Computed values

Within HSE06, a neutral Sc vacancy (site 2 of 3) in Sc3MoN4 in P2/c (32-atom cell) is found to have a DOS within ~0.4 eV of EF of 0.132 states/eV per atom.
A C substitutional on N in Ga4NAs2Sb in I-42m (1 in 4) was studied in r2SCAN+D3(BJ)-ATM, where its substitution energy E_sub equals 2.00 eV.
A Cu substitutional on Rh in vanadium rhodium silicide V5RhSi2 in P-4m2 (1 in 4) was studied in r²SCAN, where its cell parameter a equals 4.636 Å, its cell length c equals 4.736 Å, its average distance from the dopant site to its 14 nearest neighbors equals 2.716 Å and its lattice volume change on a per-atom basis equals -0.185 %.
Within r²SCAN, the barium tin sulfide BaSnS3 in C2/m is found to have a directional harmonic mean hole mass ⟨1/mh*⟩⁻¹ of 1.134 m_e and a median optical transition energy E_med of 6.241 eV.
the copper indium antimonide CuIn2Sb2 in P21/c was studied in r²SCAN, where its cell parameter a equals 6.761 Å, its b-axis length equals 6.338 Å, its cell length c equals 6.292 Å, its density equals 7.310 g cm⁻³, its ⟨dNN⟩ equals 2.689 Å and its conventional unit cell angle β equals 115.3 degrees.
YPt2In intermetallic in P21/m was studied in PET-MAD-S 1.6 (machine-learned potential), where its softest optical mode frequency at q = 0 (negative if unstable) equals 53.96 cm⁻¹.
Within HSE06, the (100) surface plane of barium magnesium silicide BaMg2Si2 in I4/mmm (13.8 Å film) is found to have a calculated VBM–CBM gap of 0.00 eV.
Within EAM (force field), PtNi6 in R-3m is found to have a K0 of 179 GPa.
HgZnS2 in P-4m2 was studied in r²SCAN, where its cell parameter a equals 3.963 Å and its cell length c equals 5.746 Å.
Within r²SCAN, the (110) surface of ZnV2O6 in Amm2 (5.6 Å film) is found to have a surface energy σ of 0.49 J m⁻².
Within HSE06, CaMgSe2 in Amm2 (remark: doubtful: the cell and its end members may not have kept one structure) is found to have a mixing enthalpy with respect to P63mc MgSe and P63mc CaSe of 47.51 meV per atom.
BaIn2O4 in Fd-3m was studied in MACE-MPA-0 (machine-learned potential), where its VRH shear modulus G equals 26.46 GPa, its E_VRH equals 72.93 GPa, its elastic stiffness constant C11 equals 117.0 GPa, its elastic stiffness constant C12 equals 91.00 GPa, its elastic stiffness constant C44 equals 42.38 GPa and its polycrystalline Poisson's ratio ν (Hill average) equals 0.378.
Within r2SCAN+D3(BJ), a free-standing 2D crystal of Bi2Sb2S3Te3 in Pm (1 layer) is found to have an enthalpy of formation of -0.22 eV per atom.
The (100) surface of Mg3Hg2Se5 in I-4m2 (8.5 Å film) was studied in r²SCAN, where its EA equals 4.31 eV.
Within BLYP, W substituting for Ir in L12 TiIr3 in Pm-3m (1 in 24) is found to have a DOS within ~0.4 eV of EF of 0.729 states/eV per atom.
The (11-20) surface plane of BaSrPt2Ga2 intermetallic in P-3m1 (6.5 Å film) was studied in optB88-vdW, where its workfunction equals 3.19 eV.